Q: What does transition-state theory on PBEsol give for a lone ruthenium atom on copper (111) carrying 25% of a monolayer of sulfur (remark: not checked against measurements; a lower route may have been missed; functionals disagree on its spin; the added element's arrangement is assumed; the prefactor is assumed, and may be tenfold off)?
A: The rate per path of hopping in the easiest direction (25 °C) is 0.0043 s⁻¹, the rate per path of hopping in the easiest direction (100 °C) is 6.0 s⁻¹, the rate per path of hopping in the easiest direction (250 °C) is 25000 s⁻¹ and the rate per path of hopping in the easiest direction (400 °C) is 2.7e+06 s⁻¹.